According to r2SCAN+rVV10, dimethylbis(methylcyclopentadienyl)hafnium adsorbed on a full inhibitor layer of (dimethylamino)trimethylsilane (bound by SiMe3(NMe2) + H* → SiC3H9* + C2H7N; 2.8 per nm²), less one molecule per cell, on a-SiO2 with an OH site density of 4.1 sites/nm² (A = 1.45 nm² per cell) (remark: one patch of a glass that a learned potential made; the slab has a lower form) has a shortest distance from the molecule's H to the surface's O of 2.38 Å, a Δz of the precursor's Hf from the undisturbed layer's top heavy atom, positive above it of 2.2 Å and a net Bader charge on the adsorbed molecule of 0.01 e.